Calculated properties

Calculations on a substitutional oxygen impurity at the nitrogen site in H₄MnAs₃NS₆ in R3, #146 (substituted fraction x = 1/4) with DFT-r2SCAN yield a ΔE_sub of 2.39 eV.
Calculations on a (100)-oriented slab of SrInAlTe₄ (≈12-Å-thick layer with the outermost Te substituted by S, indices in the ordered crystal's lattice basis) with DFT-HSE06 yield a CBM depth below vacuum of 3.86 eV.
Calculations on a substitutional phosphorus impurity at the copper site in orthorhombic copper germanium selenide (substituted fraction x = 1/10) with HSE12s yield a density of electronic states g(E) within roughly 0.4 eV on either side of the Fermi level of 0.031 states/eV per atom.
Calculations on the (100) surface plane of WMo₂O₆ in P4₂/mnm, #136 (4.9 Å slab) with DFT-r2SCAN yield an electron work function of 4.84 eV.